crystal & system & method & remark & quadrupole coupling C_Q of ¹¹⁵In [MHz] \\
\hline
InGaZnO$_4$ in the amorphous phase & In atom (bonded to 5 O; 3.28 Å from the defect) at interstitial H (charge -1; as H on metal; nearest metals Zn at 1.6 Å, In at 1.9 Å, Zn at 2.6 Å, Ga at 3.0 Å and In at 3.3 Å) & LAK on r²SCAN geometries & such values missed their lab check, which had only other elements; a learned potential made the glass; usually not the lowest form at this charge & 271 \\